Computed values

trigonal In₅YN₆ in P31m by GFN1-xTB (tight binding) → elastic stiffness c44 13.67 GPa, VRH Poisson's ratio 0.334, isotropic aggregate VP 3.531 km/s, polycrystalline shear wave velocity 1.765 km/s, Debye temperature from elastic wave velocities 242.8 K
hexagonal GaP in P6₃mc, in the InP lattice by DFT-PBE → elastic stiffness c44 31.04 GPa, VRH Poisson's ratio -0.056, isotropic aggregate VP 4.459 km/s, polycrystalline shear wave velocity 3.235 km/s, Debye temperature from elastic wave velocities 349.2 K [expt.: unstrained GaP (F-43m): Poisson's ratio 0.31 (single crystal), longitudinal speed of sound 6.32 km/s (298 K), transverse speed of sound 3.75 km/s, Debye temperature 435 K]
trigonal NbW₂C₂N in P3m1 by PET-OMat-S (machine-learned potential) → elastic stiffness c44 221.6 GPa
rock-salt ZnO by PET-OMat-S (machine-learned potential) → elastic stiffness c44 49.21 GPa, VRH Poisson's ratio 0.342, isotropic aggregate VP 5.971 km/s, polycrystalline shear wave velocity 2.927 km/s, Debye temperature from elastic wave velocities 450.9 K [expt.: ZnO (P63mc): longitudinal speed of sound 6.4 km/s (300 K); ZnO (hexagonal, P63mc): Poisson's ratio 0.358 (polycrystal, 293 K); ZnO (wurtzite, P63mc): Debye temperature 416 K (calorimetric, low-temperature limit); ZnO (zincite, P63mc): transverse speed of sound 2.803 km/s (polycrystal, 298 K, 99% dense, ultrasonic interferometry)]
Zn2SeTe in P3m1 by Stillinger-Weber (force field) → elastic stiffness c44 28.31 GPa, VRH Poisson's ratio 0.316, isotropic aggregate VP 4.723 km/s, polycrystalline shear wave velocity 2.448 km/s, Debye temperature from elastic wave velocities 276.7 K
trigonal FeCoNi in P3m1 by EAM (force field) → elastic stiffness c44 49.00 GPa, VRH Poisson's ratio 0.340, isotropic aggregate VP 5.180 km/s, polycrystalline shear wave velocity 2.548 km/s, Debye temperature from elastic wave velocities 381.1 K [expt.: FeCoNi (Fm-3m): Poisson's ratio 0.35 (polycrystal)]
CdMg6Se2Te5 in R3m by MACE-MPA-0 (machine-learned potential) → elastic stiffness c44 11.04 GPa, VRH Poisson's ratio 0.345, isotropic aggregate VP 3.846 km/s, polycrystalline shear wave velocity 1.870 km/s, Debye temperature from elastic wave velocities 195.9 K
trigonal Pb₆S₅Se in P3̄m1 by DFT (LDA) → elastic stiffness c44 56.18 GPa, VRH Poisson's ratio 0.262, isotropic aggregate VP 3.683 km/s, polycrystalline shear wave velocity 2.092 km/s, Debye temperature from elastic wave velocities 237.2 K
rhombohedral CuZn₄O₅ in R3m by MACE-MPA-0 (machine-learned potential) → elastic stiffness c44 26.09 GPa, VRH Poisson's ratio 0.379, isotropic aggregate VP 5.580 km/s, polycrystalline shear wave velocity 2.461 km/s, Debye temperature from elastic wave velocities 358.1 K
rhombohedral InGaS₃ in R3̄ by MACE-MPA-0 (machine-learned potential) → elastic stiffness c44 15.69 GPa
trigonal VTaNbC₃ in P3m1 by SevenNet-l3i5 (machine-learned potential) → elastic stiffness c44 194.1 GPa
face-centered cubic Ru by DFT-PBE → elastic stiffness c44 241.3 GPa, VRH Poisson's ratio 0.251, isotropic aggregate VP 6.736 km/s, polycrystalline shear wave velocity 3.886 km/s, Debye temperature from elastic wave velocities 535.0 K [expt.: Ru (P63/mmc): longitudinal speed of sound 6728 m/s (polycrystal, 293 K); Ru (hcp, P63/mmc): Poisson's ratio 0.25, transverse speed of sound 3740 m/s; Ru (hexagonal, P63/mmc): Debye temperature 600 K (approximate)]
hexagonal Ti₂GaB in P6₃/mmc by PET-OMAD-S (machine-learned potential) → elastic stiffness c44 83.29 GPa
trigonal CuZnO₂ in P3m1 by MACE-MPA-0 (machine-learned potential) → elastic stiffness c44 20.65 GPa, VRH Poisson's ratio 0.408, isotropic aggregate VP 5.389 km/s, polycrystalline shear wave velocity 2.123 km/s, Debye temperature from elastic wave velocities 312.6 K
HfWCN in P3m1 by PET-OMAD-S (machine-learned potential) → elastic stiffness c44 137.2 GPa, VRH Poisson's ratio 0.249, isotropic aggregate VP 5.945 km/s, polycrystalline shear wave velocity 3.437 km/s, Debye temperature from elastic wave velocities 510.0 K
rhombohedral Na₃AsS₃ in R3c by PET-MAD-S 1.6 (machine-learned potential) → elastic stiffness c44 15.24 GPa
SrAlSnH in P3m1 by PET-OMAD-S (machine-learned potential) → elastic stiffness c44 31.94 GPa, VRH Poisson's ratio 0.220, isotropic aggregate VP 4.210 km/s, polycrystalline shear wave velocity 2.523 km/s, Debye temperature from elastic wave velocities 299.3 K
hexagonal-diamond Ge in P6₃/mmc by DFT-PBEsol → elastic stiffness c44 38.53 GPa
rhombohedral ordered Cd₀.₈Zn₀.₂Te in R3m by Stillinger-Weber (force field) → elastic stiffness c44 17.21 GPa, VRH Poisson's ratio 0.307, isotropic aggregate VP 3.502 km/s, polycrystalline shear wave velocity 1.847 km/s, Debye temperature from elastic wave velocities 192.2 K
trigonal ordered GaTe₀.₂₅Se₀.₂₅S₀.₅ in P3m1 by PET-MAD-S 1.6+D3(BJ) (machine-learned potential) → elastic stiffness c44 10.88 GPa
Mg2GeO4 in P-3m1 by rigid-ion Morse (force field) → elastic stiffness c44 53.79 GPa, VRH Poisson's ratio 0.307, isotropic aggregate VP 6.684 km/s, polycrystalline shear wave velocity 3.529 km/s, Debye temperature from elastic wave velocities 521.8 K [expt.: Mg2GeO4 (olivine structure, Pnma): longitudinal speed of sound 7.4 km/s (polycrystal, bulk density 4.028 g/cm3), transverse speed of sound 4.22 km/s (polycrystal, bulk density 3.97 g/cm3)]
half-Heusler TiNiGe in F-43m by DFT-PBE → elastic stiffness c44 93.08 GPa, VRH Poisson's ratio 0.260, isotropic aggregate VP 6.253 km/s, polycrystalline shear wave velocity 3.563 km/s, Debye temperature from elastic wave velocities 476.5 K
hexagonal PdAg₃ in P6̄m2 by CHGNet 0.3.0 (machine-learned potential) → elastic stiffness c44 16.97 GPa, VRH Poisson's ratio 0.411, isotropic aggregate VP 3.454 km/s, polycrystalline shear wave velocity 1.343 km/s, Debye temperature from elastic wave velocities 175.5 K
hexagonal ordered InSe₀.₅S₀.₅ in P6̄m2 by PET-MAD-S 1.6+D3(BJ) (machine-learned potential) → elastic stiffness c44 9.87 GPa
MnAgGe in I4/mmm by PET-OMat-S (machine-learned potential) → elastic stiffness c44 9.59 GPa
cubic NiAl₂ in Fm3̄m by DFT-PBEsol → elastic stiffness c44 53.46 GPa, VRH Poisson's ratio 0.300, isotropic aggregate VP 6.806 km/s, polycrystalline shear wave velocity 3.635 km/s, Debye temperature from elastic wave velocities 491.4 K
trigonal GaAl₂BN₄ in P3m1 by PET-OMAD-S (machine-learned potential) → elastic stiffness c44 99.07 GPa
HgZnS2 in P3m1 by Stillinger-Weber (force field) → elastic stiffness c44 22.89 GPa
HfTaNb2N4 in P-6m2, P-6m2 order with 20% unlike pairs by PET-OMat-S (machine-learned potential) → elastic stiffness c44 150.2 GPa, highest Gamma-point phonon wavenumber of the calculated cell 654.4 cm-1, E_rel (reference: P6̄m2 ordering, 40% unlike pairs) -4.329 meV per atom
rhombohedral ordered In₀.₄Ga₀.₆P in R3m by PET-OMat-S (machine-learned potential) → elastic stiffness c44 33.90 GPa
Co2Al in P-3m1 by EAM (force field) → elastic stiffness c44 44.57 GPa, VRH Poisson's ratio 0.357, isotropic aggregate VP 5.983 km/s, polycrystalline shear wave velocity 2.819 km/s, Debye temperature from elastic wave velocities 408.5 K
rhombohedral B₆N₅P in R3 by PET-OMat-S (machine-learned potential) → elastic stiffness c44 252.7 GPa, VRH Poisson's ratio 0.131, Vickers hardness (empirical model) 44.53 GPa, isotropic aggregate VP 14.43 km/s, polycrystalline shear wave velocity 9.406 km/s, Debye temperature from elastic wave velocities 1614 K